Calculated properties

Within PET-OMAD-S (machine-learned potential), the (001) surface of rock-salt HfN (Fm-3m) (11.2 Å film) is found to have a surface energy of 1.4 J/m².